Relaxed structures from a DFT study of W on Si's site at the Si core of the basal 30° Shockley partial in SiC (P63mc)

They can include metastable forms and reference structures, such as a clean host or a free molecule. Learned potentials proposed many of the starting structures, and made any amorphous part.

The defect in the dipole's cell (C448Si447W, charge +2), relaxed in r2SCAN:
896
Lattice="19.1785 -20.1684 -0.681 18.2296 20.1684 0.7312 0 0 12.3107" pbc="T T T"
Si 11.867 0.265 0.045
Si 20.802 -2.197 0.136
C 15.393 -0.33 0.085
C 17.272 -17.956 0.193
Si 20.837 -17.333 0.197
C 20.894 -5.355 0.242
Si 19.097 -4.731 0.229
C 19.047 -2.835 0.156
C 24.438 -2.805 0.18
Si 15.486 -2.218 0.191
Si 26.212 -2.139 0.243
C 15.553 -15.434 0.286
C 20.888 -15.442 0.25
Si 19.115 -14.809 0.261
C 19.141 -12.913 0.291
C 24.501 -12.927 0.316
Si 15.586 -12.287 0.324
Si 20.925 -12.292 0.292
C 15.592 -10.404 0.324
C 20.931 -10.398 0.303
Si 17.367 -9.773 0.302
Si 22.711 -9.769 0.326
C 17.361 -7.88 0.284
C 22.704 -7.862 0.32
Si 15.579 -7.261 0.298
Si 20.913 -7.249 0.285
C 15.56 -5.376 0.27
Si 13.778 -4.756 0.31
Si 24.472 -4.708 0.285
C 13.74 -2.863 0.275
Si 10.248 -2.318 0.337
C 13.806 -12.903 0.363
C 10.257 -10.391 0.425
C 26.288 -10.405 0.388
Si 12.036 -9.773 0.375
C 12.033 -7.893 0.355
Si 10.252 -7.285 0.416
Si 26.287 -7.23 0.403
C 10.249 -5.414 0.421
C 26.282 -5.307 0.373
Si 28.073 -9.777 0.456
C 28.069 -7.86 0.483
Si 8.478 -4.785 0.495
C 8.486 -2.907 0.535
C 31.682 -5.355 0.605
Si 29.914 -4.709 0.562
C 29.969 -2.809 0.636
Si 8.666 0.247 0.592
C 3.221 -2.845 0.668
Si 4.999 -2.222 0.651
Si 31.781 -2.19 0.708
C 5.074 -0.327 0.749
C 31.888 -0.297 0.843
Si 3.327 0.312 0.779
Si 35.429 0.323 0.841
Si 30.159 0.351 0.92
C 3.426 2.203 0.875
Si 7.05 2.786 0.939
C 8.847 2.115 0.99
C 30.206 2.243 1.026
Si 33.746 2.848 0.963
C 7.09 4.685 0.997
Si 5.304 5.335 0.966
Si 7.112 7.854 1.043
Si 28.486 2.977 1.14
Si 10.697 5.294 1.123
Si 32.021 5.378 1.069
C 10.69 7.211 1.126
C 28.491 4.827 1.159
Si 26.711 5.424 1.236
C 26.708 7.297 1.228
Si 12.473 7.849 1.208
Si 28.488 7.907 1.17
C 12.466 9.752 1.219
Si 24.926 10.401 1.226
C 24.929 12.28 1.222
C 24.999 2.249 1.305
C 12.497 4.684 1.258
C 23.183 4.752 1.317
Si 16.075 5.35 1.327
Si 21.402 5.376 1.339
C 16.052 7.246 1.284
C 21.384 7.264 1.307
Si 17.827 7.876 1.304
Si 23.153 7.899 1.282
C 17.819 9.765 1.293
C 23.15 9.776 1.264
Si 14.252 10.386 1.264
Si 19.598 10.399 1.292
C 14.257 12.289 1.285
C 19.605 12.292 1.3
Si 12.48 12.915 1.254
Si 17.831 12.914 1.31
Si 23.159 12.909 1.269
C 17.855 14.804 1.342
C 23.174 14.791 1.301
Si 16.088 15.437 1.344
Si 21.412 15.431 1.338
Si 25.068 0.357 1.433
C 14.339 2.19 1.42
C 19.704 2.216 1.423
Si 12.522 2.785 1.353
Si 17.912 2.839 1.423
Si 23.22 2.87 1.365
C 17.865 4.726 1.356
C 16.137 17.333 1.407
Si 17.93 17.964 1.421
C 23.341 -0.299 1.518
Si 19.795 0.324 1.531
C 18.006 19.859 1.498
C 18.055 -0.322 1.571
Si 14.447 0.299 1.598
C 19.933 -17.959 1.722
Si 18.171 -17.327 1.741
C 16.39 -2.847 1.73
C 21.727 -2.824 1.69
Si 18.141 -2.209 1.683
Si 23.49 -2.181 1.688
C 12.661 -0.352 1.693
C 18.216 -15.439 1.794
Si 16.449 -14.804 1.824
Si 21.793 -14.816 1.798
C 21.819 -12.916 1.829
Si 18.252 -12.29 1.835
C 18.259 -10.402 1.84
Si 20.036 -9.771 1.839
C 14.694 -7.881 1.846
C 20.029 -7.872 1.825
Si 18.243 -7.255 1.816
C 18.223 -5.365 1.779
C 23.581 -5.336 1.82
Si 16.435 -4.74 1.791
Si 21.775 -4.722 1.775
C 27.214 -2.726 1.831
Si 12.825 -2.234 1.806
C 16.471 -12.912 1.854
Si 12.925 -12.273 1.912
Si 23.606 -12.298 1.852
C 12.927 -10.398 1.905
C 23.609 -10.397 1.871
Si 14.702 -9.771 1.866
Si 25.393 -9.768 1.918
C 25.387 -7.85 1.927
Si 12.911 -7.266 1.882
Si 23.595 -7.238 1.864
C 12.893 -5.38 1.866
Si 11.112 -4.758 1.943
Si 27.199 -4.666 1.918
Si 9.364 -9.773 1.973
C 9.362 -7.899 1.961
Si 7.589 -7.275 2.021
Si 28.971 -7.233 2.041
C 7.598 -5.401 2.045
C 11.066 -2.832 1.95
C 28.979 -5.32 2.061
Si 5.839 -4.75 2.105
Si 7.665 -2.259 2.117
Si 32.592 -4.726 2.169
C 5.876 -2.856 2.164
C 32.643 -2.827 2.242
Si 2.352 -2.208 2.218
Si 29.068 -2.156 2.162
C 7.826 -0.367 2.195
Si 34.445 -2.2 2.275
C 2.421 -0.314 2.295
Si 0.672 0.319 2.319
Si 6.026 0.286 2.278
Si 27.637 0.553 2.347
C 34.526 -0.306 2.37
Si 32.774 0.333 2.407
C 6.126 2.175 2.446
Si 4.345 2.819 2.431
C 29.275 -0.291 2.457
C 32.849 2.22 2.497
C 4.395 4.713 2.489
Si 9.78 2.725 2.619
Si 31.1 2.867 2.566
C 9.791 4.645 2.626
C 31.126 4.751 2.613
Si 8.001 5.306 2.561
C 8.008 7.221 2.587
C 27.62 2.367 2.701
Si 29.373 5.423 2.691
C 29.377 7.296 2.701
Si 9.793 7.844 2.655
C 9.788 9.754 2.684
Si 11.572 10.387 2.749
Si 25.853 2.925 2.815
C 25.827 4.791 2.792
Si 13.394 5.328 2.799
Si 24.053 5.402 2.84
C 13.375 7.23 2.762
C 18.721 7.255 2.849
C 24.043 7.282 2.818
Si 15.154 7.865 2.811
Si 20.492 7.887 2.844
Si 25.817 7.907 2.773
C 15.145 9.758 2.809
C 20.486 9.77 2.829
C 25.815 9.777 2.756
Si 16.927 10.393 2.83
Si 22.262 10.404 2.808
C 11.571 12.298 2.777
C 16.934 12.29 2.844
C 22.268 12.29 2.811
Si 15.158 12.912 2.834
Si 20.497 12.915 2.84
C 11.606 2.135 2.896
C 22.355 2.231 2.922
Si 15.235 2.824 2.948
Si 20.571 2.853 2.947
C 15.19 4.713 2.866
C 20.526 4.737 2.89
Si 18.742 5.363 2.888
C 15.183 14.806 2.868
C 20.518 14.801 2.872
Si 18.753 15.435 2.891
C 18.797 17.329 2.95
C 26.051 -0.248 2.982
Si 22.434 0.341 3.036
C 17.036 2.206 2.972
C 15.401 -0.334 3.129
C 20.694 -0.311 3.086
Si 17.142 0.312 3.085
C 19.045 -2.834 3.235
Si 20.801 -2.198 3.206
C 17.272 -17.956 3.271
Si 20.839 -17.333 3.273
C 20.889 -15.442 3.328
Si 19.115 -14.809 3.338
C 15.561 -5.376 3.345
C 20.893 -5.355 3.319
Si 19.097 -4.73 3.306
C 13.74 -2.867 3.331
C 24.445 -2.788 3.255
Si 15.485 -2.222 3.256
Si 26.226 -2.113 3.277
Si 11.789 0.254 3.294
C 15.554 -15.433 3.363
C 13.806 -12.903 3.44
C 19.141 -12.913 3.369
C 24.499 -12.923 3.393
Si 15.586 -12.287 3.4
Si 20.925 -12.292 3.369
C 15.592 -10.404 3.399
C 20.931 -10.398 3.381
Si 17.368 -9.773 3.379
Si 22.711 -9.768 3.403
C 12.033 -7.893 3.432
C 17.361 -7.88 3.36
C 22.704 -7.863 3.397
Si 15.58 -7.262 3.375
Si 20.913 -7.248 3.362
C 26.282 -5.3 3.443
Si 13.779 -4.758 3.383
Si 24.476 -4.696 3.356
C 10.256 -10.389 3.504
C 26.288 -10.404 3.466
Si 12.036 -9.773 3.451
Si 28.072 -9.774 3.532
Si 10.252 -7.286 3.485
Si 26.287 -7.22 3.474
C 10.247 -5.416 3.491
C 28.067 -7.856 3.56
Si 8.476 -4.79 3.584
Si 29.902 -4.704 3.635
C 8.473 -2.917 3.646
Si 10.227 -2.317 3.597
C 31.675 -5.351 3.682
C 3.221 -2.844 3.739
C 29.939 -2.804 3.709
Si 5.001 -2.221 3.72
Si 31.759 -2.185 3.783
C 5.083 -0.327 3.793
Si 3.331 0.312 3.836
Si 8.593 0.262 3.841
C 31.864 -0.293 3.936
Si 35.431 0.323 3.919
C 3.429 2.202 3.95
Si 30.114 0.359 4.003
Si 7.036 2.801 4.024
Si 33.746 2.849 4.039
Si 5.3 5.341 4.044
C 8.812 2.138 4.086
C 30.207 2.242 4.108
C 7.082 4.695 4.077
Si 32.022 5.378 4.145
Si 7.111 7.855 4.12
C 10.217 -0.507 4.159
Si 28.48 2.934 4.221
C 28.486 4.803 4.241
Si 10.699 5.295 4.197
C 10.691 7.211 4.202
Si 28.487 7.91 4.248
C 12.503 4.688 4.33
Si 26.713 5.422 4.312
C 26.709 7.296 4.305
Si 12.474 7.849 4.285
C 12.465 9.753 4.297
C 23.15 9.777 4.341
Si 14.251 10.387 4.341
Si 24.927 10.402 4.303
C 24.929 12.282 4.299
Si 12.477 12.918 4.33
Si 23.159 12.91 4.345
C 24.995 2.267 4.379
Si 12.535 2.795 4.424
Si 23.218 2.876 4.437
C 17.863 4.726 4.434
C 23.18 4.757 4.394
Si 16.073 5.349 4.405
Si 21.4 5.378 4.416
C 16.052 7.245 4.362
C 21.383 7.266 4.385
Si 17.827 7.877 4.381
Si 23.152 7.9 4.358
C 17.818 9.765 4.371
Si 19.597 10.399 4.37
C 14.254 12.29 4.363
C 19.604 12.292 4.378
Si 17.831 12.914 4.388
C 17.855 14.804 4.421
C 23.175 14.792 4.374
Si 16.088 15.437 4.422
Si 21.412 15.431 4.414
Si 25.096 0.385 4.473
C 14.356 2.191 4.493
C 19.701 2.217 4.501
Si 17.909 2.838 4.501
C 16.137 17.333 4.485
Si 17.93 17.964 4.499
C 23.355 -0.286 4.576
Si 19.785 0.324 4.606
C 18.006 19.859 4.577
Si 23.481 -2.17 4.737
C 12.846 -0.367 4.75
C 18.037 -0.32 4.651
Si 14.533 0.298 4.66
C 19.935 -17.96 4.799
Si 18.172 -17.328 4.818
Si 21.775 -4.72 4.848
C 16.378 -2.843 4.808
C 21.723 -2.82 4.762
Si 18.132 -2.208 4.759
C 18.217 -15.439 4.872
Si 16.449 -14.804 4.902
Si 21.79 -14.812 4.877
C 16.471 -12.911 4.932
C 21.817 -12.913 4.907
Si 18.252 -12.29 4.912
Si 23.606 -12.298 4.93
C 18.259 -10.401 4.917
C 23.61 -10.396 4.949
Si 14.706 -9.777 4.944
Si 20.036 -9.771 4.916
C 14.705 -7.894 4.923
C 20.028 -7.872 4.902
Si 18.241 -7.254 4.893
Si 23.594 -7.237 4.937
C 12.927 -5.419 4.943
C 18.22 -5.364 4.856
C 23.58 -5.336 4.893
Si 16.43 -4.738 4.869
C 27.197 -2.73 4.9
Si 12.87 -2.261 4.88
Si 12.925 -12.272 4.989
C 12.928 -10.396 4.983
Si 25.393 -9.767 4.994
C 9.365 -7.891 5.039
C 25.387 -7.847 5.002
Si 12.928 -7.286 4.96
Si 11.152 -4.837 5.017
Si 27.192 -4.665 4.984
C 11.166 -3.009 5.019
Si 9.366 -9.769 5.051
Si 7.588 -7.277 5.1
Si 28.969 -7.232 5.116
C 7.59 -5.405 5.125
C 28.973 -5.32 5.138
Si 5.829 -4.756 5.184
Si 32.589 -4.726 5.243
C 5.844 -2.87 5.244
Si 7.602 -2.251 5.199
Si 29.029 -2.143 5.229
C 32.638 -2.829 5.312
Si 2.359 -2.209 5.296
Si 34.443 -2.2 5.349
C 7.615 -0.358 5.296
C 2.44 -0.313 5.372
C 34.531 -0.306 5.444
Si 0.68 0.318 5.396
Si 5.929 0.303 5.369
C 29.166 -0.262 5.514
Si 32.784 0.335 5.472
C 6.101 2.189 5.526
Si 4.335 2.831 5.511
C 32.851 2.222 5.574
Si 31.104 2.87 5.637
C 4.388 4.721 5.567
Si 8.003 5.307 5.637
Si 9.799 2.738 5.687
C 9.797 4.653 5.703
C 31.127 4.752 5.69
C 8.008 7.222 5.665
Si 9.794 7.844 5.732
C 27.59 2.373 5.772
Si 29.374 5.425 5.759
C 13.374 7.229 5.84
C 29.377 7.297 5.775
C 9.788 9.755 5.76
C 25.816 9.78 5.834
Si 11.571 10.388 5.826
C 10.244 -0.516 5.899
Si 25.838 2.944 5.883
C 15.189 4.713 5.947
C 25.822 4.802 5.87
Si 13.392 5.325 5.88
Si 24.048 5.408 5.916
C 18.721 7.256 5.927
C 24.042 7.286 5.895
Si 15.154 7.864 5.889
Si 20.492 7.887 5.922
Si 25.817 7.908 5.85
C 15.144 9.758 5.886
C 20.487 9.771 5.907
Si 16.927 10.393 5.907
Si 22.263 10.404 5.886
C 11.57 12.3 5.854
C 16.933 12.29 5.922
C 22.269 12.292 5.888
Si 15.157 12.913 5.911
Si 20.498 12.916 5.917
C 15.18 14.806 5.945
C 20.52 14.802 5.949
C 25.94 -0.27 6.027
C 11.637 2.154 5.955
C 22.356 2.235 5.998
Si 15.232 2.823 6.029
Si 20.569 2.854 6.023
C 20.527 4.738 5.967
Si 18.742 5.364 5.965
Si 18.754 15.436 5.968
C 18.801 17.331 6.027
Si 22.436 0.349 6.093
Si 27.595 0.557 6.111
C 17.034 2.207 6.054
C 15.393 -0.33 6.24
C 20.7 -0.31 6.159
Si 11.867 0.265 6.201
Si 17.138 0.313 6.183
C 17.272 -17.956 6.349
C 19.043 -2.834 6.309
C 24.411 -2.801 6.324
Si 15.486 -2.218 6.346
Si 20.795 -2.196 6.273
Si 26.152 -2.111 6.283
Si 20.837 -17.332 6.352
C 15.553 -15.434 6.441
C 20.888 -15.441 6.406
Si 19.115 -14.809 6.416
C 19.141 -12.913 6.446
Si 20.925 -12.292 6.448
C 17.361 -7.879 6.439
Si 20.912 -7.248 6.438
C 15.561 -5.376 6.426
C 20.893 -5.353 6.395
Si 19.096 -4.73 6.382
Si 24.463 -4.704 6.428
C 13.74 -2.863 6.43
C 13.806 -12.903 6.518
C 24.502 -12.926 6.471
Si 15.586 -12.287 6.48
C 15.592 -10.404 6.48
C 20.931 -10.398 6.459
C 26.288 -10.403 6.543
Si 12.036 -9.773 6.53
Si 17.368 -9.773 6.457
Si 22.711 -9.768 6.48
C 12.033 -7.893 6.511
C 22.704 -7.861 6.473
Si 15.579 -7.261 6.453
Si 26.284 -7.228 6.55
C 26.276 -5.296 6.518
Si 13.778 -4.756 6.466
Si 10.248 -2.318 6.492
C 10.257 -10.391 6.581
Si 28.072 -9.776 6.609
C 28.066 -7.855 6.638
Si 10.252 -7.284 6.572
C 10.249 -5.414 6.576
Si 8.478 -4.784 6.651
Si 29.902 -4.706 6.703
C 8.486 -2.906 6.691
Si 8.666 0.247 6.747
C 31.673 -5.349 6.759
C 3.221 -2.845 6.823
C 29.937 -2.802 6.771
Si 5 -2.222 6.807
Si 31.773 -2.188 6.853
C 5.074 -0.327 6.905
Si 3.327 0.312 6.934
C 31.885 -0.296 6.995
Si 35.428 0.323 6.995
C 3.426 2.203 7.03
Si 30.16 0.355 7.056
C 8.847 2.115 7.145
Si 7.05 2.786 7.094
Si 33.746 2.849 7.117
Si 5.304 5.336 7.121
C 30.204 2.244 7.179
C 7.09 4.685 7.153
Si 32.021 5.378 7.223
Si 7.112 7.855 7.198
Si 28.487 2.982 7.287
C 28.489 4.828 7.316
Si 10.697 5.294 7.278
C 10.69 7.212 7.281
Si 28.488 7.908 7.325
C 12.497 4.684 7.414
Si 26.71 5.427 7.39
C 16.052 7.246 7.439
C 26.708 7.298 7.384
Si 12.473 7.85 7.363
Si 23.152 7.9 7.437
C 12.465 9.754 7.374
C 17.819 9.765 7.448
C 23.15 9.777 7.42
Si 14.251 10.387 7.419
Si 19.597 10.4 7.447
Si 24.926 10.401 7.381
C 14.254 12.291 7.44
C 24.929 12.28 7.378
Si 12.477 12.919 7.407
Si 23.159 12.909 7.425
Si 25.038 0.401 7.53
C 24.992 2.27 7.455
Si 12.522 2.785 7.508
Si 23.21 2.881 7.517
C 17.865 4.727 7.512
C 23.18 4.758 7.472
Si 16.075 5.35 7.482
Si 21.399 5.379 7.494
C 21.383 7.266 7.463
Si 17.827 7.877 7.459
C 19.604 12.292 7.455
Si 17.83 12.914 7.465
C 17.854 14.804 7.497
C 23.175 14.791 7.456
Si 16.087 15.437 7.498
Si 21.412 15.431 7.494
C 14.34 2.19 7.576
C 19.704 2.217 7.578
Si 17.912 2.84 7.579
C 16.135 17.334 7.56
Si 17.929 17.964 7.575
C 18.055 -0.321 7.727
C 23.334 -0.288 7.669
Si 19.795 0.326 7.684
C 18.005 19.859 7.653
C 21.709 -2.822 7.84
Si 18.14 -2.209 7.838
Si 23.446 -2.161 7.788
C 12.661 -0.352 7.849
Si 14.448 0.299 7.754
C 19.932 -17.959 7.877
Si 18.171 -17.327 7.896
C 18.216 -15.439 7.949
C 18.223 -5.365 7.934
Si 16.435 -4.74 7.947
Si 21.766 -4.722 7.927
C 16.39 -2.846 7.886
C 27.209 -2.729 7.936
Si 16.449 -14.804 7.979
Si 21.793 -14.816 7.954
C 16.471 -12.912 8.01
C 21.819 -12.916 7.985
Si 18.252 -12.29 7.99
Si 23.606 -12.298 8.007
C 18.259 -10.401 7.995
C 23.609 -10.396 8.026
Si 14.702 -9.771 8.021
Si 20.036 -9.77 7.994
C 14.694 -7.881 8.001
C 20.029 -7.872 7.98
Si 12.911 -7.266 8.038
Si 18.243 -7.255 7.971
Si 23.591 -7.245 8.017
C 12.893 -5.38 8.021
C 23.576 -5.334 7.971
Si 12.825 -2.234 7.962
Si 12.925 -12.273 8.068
C 12.927 -10.398 8.061
Si 9.364 -9.773 8.129
Si 25.393 -9.769 8.072
C 9.362 -7.899 8.116
C 25.387 -7.846 8.081
Si 11.112 -4.758 8.098
Si 27.193 -4.721 8.061
C 11.066 -2.832 8.105
Si 7.589 -7.275 8.177
Si 28.97 -7.239 8.194
C 7.598 -5.401 8.2
C 28.977 -5.314 8.216
Si 5.839 -4.75 8.261
Si 32.59 -4.725 8.321
C 5.876 -2.856 8.32
Si 7.665 -2.259 8.273
Si 29.136 -2.139 8.331
C 32.638 -2.825 8.391
Si 2.351 -2.208 8.373
Si 34.444 -2.2 8.427
C 7.826 -0.367 8.351
Si 6.026 0.286 8.433
C 2.421 -0.313 8.45
C 34.525 -0.305 8.524
Si 0.671 0.319 8.473
Si 27.666 0.575 8.459
C 29.282 -0.285 8.614
Si 32.774 0.335 8.561
C 6.126 2.175 8.601
Si 4.345 2.819 8.586
C 4.395 4.713 8.644
C 32.847 2.221 8.652
Si 31.1 2.867 8.721
Si 8.001 5.306 8.716
C 8.008 7.222 8.742
Si 9.78 2.725 8.775
C 9.791 4.646 8.781
C 31.126 4.75 8.768
Si 29.373 5.423 8.847
Si 9.793 7.844 8.81
C 9.787 9.755 8.838
C 27.619 2.367 8.859
C 25.827 4.79 8.948
C 13.375 7.231 8.916
C 29.376 7.295 8.856
Si 25.817 7.907 8.93
C 25.815 9.777 8.912
Si 11.572 10.387 8.904
C 11.57 12.301 8.932
Si 25.851 2.928 8.97
C 15.19 4.714 9.022
C 20.527 4.737 9.045
Si 13.394 5.328 8.954
Si 18.742 5.363 9.043
Si 24.052 5.402 8.996
C 18.721 7.255 9.005
C 24.043 7.282 8.973
Si 15.155 7.865 8.966
Si 20.492 7.887 9
C 15.145 9.759 8.963
C 20.486 9.77 8.985
Si 16.927 10.393 8.985
Si 22.262 10.404 8.964
C 16.933 12.291 8.999
C 22.268 12.29 8.966
Si 15.157 12.913 8.989
Si 20.497 12.915 8.995
C 15.181 14.807 9.022
C 20.518 14.801 9.027
Si 18.753 15.435 9.046
C 26.033 -0.21 9.098
C 11.606 2.135 9.051
C 17.037 2.206 9.128
C 22.355 2.232 9.078
Si 15.235 2.824 9.103
Si 20.568 2.853 9.103
C 18.797 17.33 9.104
C 20.695 -0.31 9.243
Si 17.143 0.312 9.241
Si 22.428 0.346 9.193
C 15.401 -0.334 9.285
C 17.272 -17.956 9.426
Si 20.839 -17.333 9.428
C 19.045 -2.834 9.392
C 24.385 -2.804 9.385
Si 15.486 -2.222 9.412
Si 20.796 -2.194 9.363
Si 11.789 0.254 9.45
C 15.554 -15.434 9.518
C 20.888 -15.442 9.483
Si 19.115 -14.809 9.493
C 19.141 -12.913 9.524
C 24.499 -12.923 9.548
Si 20.925 -12.292 9.525
C 20.931 -10.398 9.536
Si 17.368 -9.773 9.534
C 17.361 -7.879 9.515
Si 15.58 -7.262 9.53
Si 20.912 -7.25 9.518
C 15.561 -5.376 9.5
C 20.893 -5.353 9.475
Si 13.779 -4.758 9.538
Si 19.095 -4.73 9.462
Si 24.458 -4.743 9.514
C 13.741 -2.867 9.487
W 26.244 -2.129 9.491
C 13.806 -12.904 9.596
Si 15.586 -12.287 9.556
C 15.592 -10.404 9.554
C 26.288 -10.404 9.621
Si 12.036 -9.773 9.606
Si 22.711 -9.77 9.559
C 12.033 -7.893 9.588
C 22.704 -7.863 9.553
Si 10.252 -7.286 9.64
Si 26.286 -7.237 9.634
C 10.247 -5.416 9.646
C 26.282 -5.292 9.607
C 10.256 -10.39 9.659
Si 28.073 -9.779 9.688
C 28.069 -7.857 9.716
Si 8.476 -4.79 9.739
C 31.678 -5.353 9.837
Si 29.91 -4.71 9.795
C 8.474 -2.917 9.801
Si 10.227 -2.317 9.752
C 3.221 -2.844 9.894
C 29.956 -2.807 9.875
Si 5.001 -2.221 9.876
Si 31.781 -2.184 9.944
C 5.083 -0.327 9.948
Si 3.331 0.312 9.991
Si 8.593 0.262 9.996
C 31.868 -0.292 10.093
Si 35.431 0.323 10.074
C 3.429 2.202 10.105
Si 30.121 0.363 10.171
C 8.812 2.138 10.241
Si 7.036 2.801 10.179
Si 33.746 2.849 10.195
C 7.082 4.695 10.232
Si 5.3 5.34 10.199
C 10.217 -0.507 10.315
C 30.208 2.242 10.265
Si 32.022 5.378 10.301
Si 7.111 7.854 10.276
Si 28.481 2.933 10.385
C 28.486 4.801 10.396
Si 10.699 5.294 10.352
C 10.691 7.211 10.357
Si 12.474 7.849 10.44
Si 28.487 7.91 10.403
C 25 2.256 10.536
C 12.502 4.688 10.485
C 23.183 4.752 10.55
Si 26.713 5.419 10.47
C 16.052 7.245 10.517
C 21.384 7.264 10.54
C 26.709 7.293 10.461
Si 17.827 7.876 10.537
Si 23.153 7.9 10.515
C 12.466 9.752 10.451
C 17.818 9.765 10.526
C 23.15 9.776 10.497
Si 14.252 10.386 10.496
Si 19.597 10.399 10.525
Si 24.926 10.402 10.458
C 14.256 12.29 10.518
C 19.604 12.292 10.533
C 24.929 12.281 10.454
Si 12.479 12.916 10.487
Si 17.831 12.914 10.543
Si 23.159 12.91 10.5
C 23.175 14.792 10.529
C 14.356 2.191 10.648
Si 12.535 2.795 10.58
Si 23.216 2.872 10.596
C 17.863 4.725 10.59
Si 16.073 5.348 10.56
Si 21.401 5.376 10.572
C 17.855 14.804 10.575
Si 16.088 15.437 10.576
Si 21.412 15.431 10.569
C 16.137 17.333 10.638
C 23.353 -0.292 10.737
Si 25.081 0.381 10.678
C 19.702 2.216 10.657
Si 17.909 2.838 10.658
Si 17.93 17.964 10.654
C 18.006 19.859 10.732
C 18.038 -0.32 10.807
Si 14.533 0.298 10.816
Si 19.786 0.324 10.766
C 21.724 -2.824 10.921
Si 18.134 -2.208 10.917
Si 23.467 -2.165 10.949
C 12.846 -0.367 10.905
C 19.935 -17.96 10.955
Si 18.172 -17.329 10.974
C 18.217 -15.439 11.027
Si 21.79 -14.813 11.032
Si 18.241 -7.255 11.049
C 18.22 -5.364 11.012
Si 16.43 -4.738 11.025
Si 21.77 -4.724 11.008
C 16.38 -2.843 10.965
Si 12.87 -2.261 11.035
Si 16.449 -14.804 11.057
C 16.47 -12.912 11.087
C 21.817 -12.914 11.063
Si 12.925 -12.272 11.145
Si 18.252 -12.29 11.068
Si 23.605 -12.299 11.086
C 12.928 -10.397 11.138
C 18.259 -10.401 11.073
C 23.609 -10.397 11.105
Si 14.706 -9.777 11.099
Si 20.036 -9.771 11.072
C 14.705 -7.894 11.079
C 20.028 -7.872 11.058
Si 12.928 -7.286 11.115
Si 23.593 -7.246 11.097
C 12.927 -5.419 11.099
C 23.578 -5.337 11.054
C 27.284 -2.77 11.136
Si 9.366 -9.769 11.207
Si 25.393 -9.771 11.152
C 9.365 -7.891 11.195
C 25.387 -7.85 11.16
Si 11.152 -4.838 11.172
Si 27.217 -4.709 11.174
C 11.166 -3.009 11.175
Si 7.588 -7.277 11.256
Si 28.976 -7.245 11.277
C 7.59 -5.405 11.28
C 28.99 -5.334 11.297
Si 5.829 -4.756 11.339
Si 32.594 -4.728 11.401
C 5.843 -2.87 11.399
Si 7.602 -2.251 11.354
Si 29.097 -2.143 11.431
C 32.648 -2.83 11.472
Si 2.358 -2.209 11.451
Si 34.449 -2.2 11.505
C 7.614 -0.358 11.451
C 2.44 -0.313 11.527
Si 5.929 0.303 11.525
C 34.533 -0.306 11.599
Si 0.68 0.318 11.551
Si 32.786 0.335 11.632
C 29.175 -0.264 11.679
C 6.101 2.189 11.681
C 32.852 2.222 11.73
Si 4.335 2.831 11.666
C 4.388 4.721 11.722
Si 9.799 2.738 11.842
Si 31.105 2.869 11.797
C 31.128 4.752 11.845
Si 8.003 5.307 11.793
C 8.008 7.221 11.82
C 27.595 2.368 11.93
C 9.797 4.652 11.858
Si 29.375 5.424 11.916
C 29.377 7.296 11.93
Si 9.794 7.843 11.888
C 9.788 9.754 11.916
C 25.822 4.794 12.026
Si 13.392 5.324 12.036
C 13.374 7.228 11.995
Si 15.154 7.864 12.044
Si 25.817 7.907 12.006
C 15.144 9.758 12.041
C 25.816 9.779 11.989
Si 11.574 10.384 11.982
Si 22.263 10.404 12.041
C 11.575 12.295 12.01
C 22.269 12.292 12.044
C 10.243 -0.516 12.054
C 11.637 2.154 12.11
Si 25.843 2.933 12.052
C 15.189 4.713 12.102
C 20.528 4.736 12.122
Si 18.743 5.363 12.12
Si 24.05 5.404 12.074
C 18.722 7.255 12.082
C 24.042 7.283 12.051
Si 20.493 7.886 12.078
C 20.487 9.77 12.062
Si 16.927 10.393 12.063
C 16.934 12.29 12.077
Si 15.158 12.911 12.067
Si 20.498 12.916 12.072
C 15.183 14.805 12.1
C 20.52 14.802 12.104
Si 18.754 15.436 12.123
C 25.959 -0.298 12.188
C 17.034 2.206 12.209
C 22.359 2.229 12.156
Si 15.232 2.823 12.184
Si 20.571 2.852 12.18
C 18.801 17.331 12.182
C 20.701 -0.312 12.316
Si 17.138 0.313 12.339
Si 22.44 0.343 12.272
Si 27.602 0.556 12.297
